Calculations on an O atom (bonded to 2 In and 1 Ga; to 2 In, 1 Ga and 1 Zn without the defect; 2.38 Å from the defect) at an O vacancy holding one H (charge +1; as H on metal; the missing O was bonded to 3 In and 1 Zn; nearest metals Zn at 1.8 Å, In at 2.1 Å, In at 2.4 Å, In at 2.5 Å and Ga at 3.6 Å) in amorphous InGaZnO4 with HSE06 on r2SCAN geometries (remark: such values missed their lab check; a learned potential made the glass) yield a ¹⁷O C_Q of 4.53 MHz.
Calculations on OH adsorbed on Rh(111) with an Cl precoverage of 7.0 nm⁻² (slab area 1.01 × 10⁻¹⁴ cm² per cell) with rev-vdW-DF2 (remark: this method missed its lab check on clean surfaces) yield a formation energy relative to H2O(g) and H2(g) of 0.61 eV and a change in adsorption energy relative to the clean surface (positive = weaker binding) of 0.62 eV.
With r²SCAN, we obtain for substitutional Si on the Hf site in baddeleyite-type hafnium dioxide (charge 0, atom: O with 3 Hf at 2.06 to 2.16 Å, 2.8 Å from the defect) a ground-state q_Bader(O) of -1.31 e and a defect-induced change in the Bader charge on oxygen of 0.04 e.
With PBEsol on r2SCAN+rVV10 geometries, we obtain for a free-standing θ-Al2O3(010) slab (C2/m) with 12 cation layers (clean slab, indexed to a 11.8 × 2.9 × 5.6 Å bulk cell) (remark: not checked against measurements) a surface formation energy (mean of both faces) of 1.95 J/m², an energy relative to the bulk α (corundum, R-3c) phase of 420.2 meV per cation, an energy of the crystal that it was cut from relative to the bulk α (corundum, R-3c) phase of 94.7 meV per cation and an absolute vacuum-level difference between the two surfaces of 0.13 eV.
With ωB97M-V/SMD//B3LYP-D4 with no outer waters, we obtain for [Zn(C2H3N3)2(H2O)4]²⁺ dissolved in water (octahedral, singlet, ligand bound by 2 ring N, protonated at ring N ×2; ligand, in any protonation state: 1,2,4-triazole) a Wiberg bond index (WBI) for Zn–N(ligand ring) of 0.15 and a Zn–OH2 Wiberg bond index of 0.10.
Calculations on the elementary step TiI4* + AlH2* → AlH2I* + TiI3* on the Al-terminated (110) surface of γ-TiAl with rev-vdW-DF2 (remark: this method puts whole depositions too far uphill; an adsorbed state has a lower form, perhaps behind a barrier; a bond is so stretched that an adsorbate may be little more than its pieces) yield a reaction energy at infinite separation of the adsorbed species of -1.84 eV.
With harmonic transition-state theory on optB88-vdW//rev-vdW-DF2, we obtain for adsorbed TiF2 + adsorbed H → adsorbed TiF + adsorbed HF on Al-terminated Al3Ti(110) (remark: the same calculation in rev-vdW-DF2 missed its lab check on barriers; the saddle is only one stage's, and another may be higher; DFT didn't follow the whole path) a log10 k_fwd (s⁻¹ per site, unit coverages) at 200 °C of -10.7, a log10 k_fwd (s⁻¹ per site, unit coverages) at 300 °C of -6.3, a log10 k_fwd (s⁻¹ per site, unit coverages) at 400 °C of -3.2 and a log10 of the reverse rate constant in s⁻¹ at 300 °C, per site at unit coverages of 10.4.
With rev-vdW-DF2, we obtain for CH2CNHC adsorbed on Ru(0001) a q_ads (Bader) of -0.80 e, an adsorbate-induced work function change, one adsorbate per 1.02 nm² of -0.64 eV and a maximum harmonic vibrational wavenumber of the adsorbate of 3314 1/cm.
Calculations on substitutional Ti on the Hf site in ordered Hf0.5Zr0.5O2 (space group #7) (polar orthorhombic phase, Hf and Zr in alternate (001) planes, charge +1, spin 1/2, about C1 symmetry, nucleus: Zr with 7 O at 2.03 to 2.29 Å, 2.29 Å from the atom with the most spin) with HSE06 (remark: a lower, rearranged state exists) yield a Voronoi atomic spin population ρ of -0.005 electrons, a net s-electron spin within the atom's projector augmented-wave sphere of -0.001 electrons and a Nd↑ − Nd↓ in the atom's PAW sphere of -0.004 electrons.
Calculations on gaseous MoCl5(NHMe2) (name: pentachloro(dimethylamine)molybdenum) with ωB97M-V//ωB97X-D3(BJ) (remark: a ground state's spin is unsure) yield an energy change of the cation on relaxation from the neutral geometry of -0.10 eV.
Calculations on the reaction Ni(CH2CHCH2)(Cp)* + H* → Ni(Cp)* + CH3CHCH2* on Ni-terminated δ-Ni2Si(100) (axes b < a < c) with rev-vdW-DF2 (remark: this method missed its lab check; only an estimate, as no saddle converged) yield an Ea relative to separately adsorbed reactants of 0.77 eV.
Calculations on gaseous SiCpCl⁺ (doublet, cation of: chloro(cyclopentadienyl)silicon) with ωB97X-D3(BJ) yield a shortest distance from the central silicon atom to a ligand carbon atom of 2.061 angstrom, a max. central atom-ligand distance d(Si-C) of 2.247 angstrom, a Si-Cl internuclear distance of 2.043 angstrom and a Cl–Si–Ct angle (Ct = cyclopentadienyl centroid) of 140 deg.
With ωB97M-V//r2SCAN+rVV10, we obtain for the reaction Ru(tmm)(CO)3 → Ru(tmm)(CO)2* + CO (Ru(tmm)(CO)3 = tricarbonyl(trimethylenemethane)ruthenium) at a full inhibitor layer of trimethoxy(phenyl)silane (bound by SiPh(OMe)3 + H* → SiC8H11O2* + CH4O; 2.1 per nm²) on amorphous SiO2 with 4.1 OH per 100 Å² of surface (1.45 nm² of surface per supercell) (remark: not checked against measurements; one patch of a glass that a learned potential made; the slab has a lower form) a transition-state energy relative to the separated reactants of 1.45 eV, a transition-state energy relative to the adsorbed state of 2.18 eV, a shift of the transition-state energy by the inhibitor, inhibited less uninhibited surface, each at its best site of 0.61 eV, a reaction energy with the products still adsorbed, referenced to the separated reactants of 1.03 eV and an overall energy change of reaction from isolated reactants to isolated products of 1.22 eV.
With ωB97M-V//ωB97X-D3(BJ), we obtain for the gas-phase dissociative ionization e⁻ + iBu → C3H6 + CH3⁺ + 2 e⁻ (parent molecule: isobutyl radical) (remark: not checked against measurements) a thermodynamic threshold energy at 0 K of 10.66 eV.
Calculations on substitutional Co on the Ti site in titanium diboride (space group #191) with r²SCAN yield a Bader charge on Co of 0.70 e, a magnetic moment on the Co atom of 1.96 μB, a trace of the relaxation volume tensor of -1.1 Å^3, a closest Co-B contact of 2.37 angstrom and a closest Co-Ti contact of 3.02 angstrom.
Calculations on slip on (112) with slip vector [1-10] in tantalum phosphide (space group #109) (slip between atomic layers separated by 1.81 Å) with r²SCAN yield a slip vector magnitude of 4.700 angstrom.
Calculations on gaseous GaMe2⁻ (anion of: dimethylgallium) with ωB97M-V//ωB97X-D3(BJ) yield a multiplicity of the electronic ground state of 1.
With RPBE//rev-vdW-DF2, we obtain for the reaction Hf(N(CH3)2)* → Hf(CH3NCH2)* + H* on Hf/N-terminated HfN(100) (remark: this method puts whole depositions too far uphill; the program warned about an electronic state) a reaction energy at infinite separation of the adsorbed species of -0.18 eV.
Calculations on polar orthorhombic (Pca21) ZrO2 with Mg on 3.12% of the cation sites and Nb on 6.25% of the cation sites (stress-free, one quasi-random Zr29Nb2MgO64 cell, single domain, axis 1 the long one and 3 along the polarization as counted from fluorite) with PBEsol (remark: not checked against measurements) yield a piezoelectric constant e33 of -1.59 C m⁻², a piezoelectric constant e31 of -1.82 C m⁻², a piezoelectric constant e32 of -1.86 C m⁻², a piezoelectric constant e15 of -0.29 C m⁻² and a piezoelectric constant e24 of 0.81 C m⁻².
With ωB97M-V//ωB97X-D3(BJ), we obtain for the gas-phase dissociative ionization e⁻ + Si(OMe)3(O2CH) → Si(OMe)2(O2CH)⁺ + OCH3 + 2 e⁻ (remark: not checked against measurements) a thermodynamic threshold energy at 0 K of 10.90 eV.
With r²SCAN, we obtain for slip by 1/2[1-10] on the (111) plane in gallium antimonide (space group #216) (glide-set plane) a slip vector magnitude of 4.336 angstrom.
With LDA, we obtain for P42/nmc tetragonal ZrO2 containing 6.25% aluminum and 6.25% tantalum on the metal sites (fully relaxed, single Zr28Al2Ta2O64 SQS) (remark: not checked against measurements) a theoretical bandgap energy (counting any defect levels) of 3.68 eV.
Calculations on wurtzite AlN alloyed with In at 8.33% of the cation sites ((0001) growth plane, -3% biaxial strain, disorder represented by a single quasi-random Al44In4N48 supercell) with r2SCAN+rVV10 yield a cell volume normalized per cation site of 20.54 Å^3, a c/a ratio of 1.682, a mean wurtzite internal parameter u of 0.3728 and a mean biaxial stress (tension positive) of -15.6 GPa.
With PBEsol, we obtain for wurtzite Al0.75Sc0.25N alloyed with Y at 16.7% of the cation sites (fully relaxed, single Al28Sc12Y8N48 SQS) a static k value perpendicular to the c-axis at fixed strain of 10.87 and a low-frequency dielectric constant for E ∥ c, clamped cell of 15.45.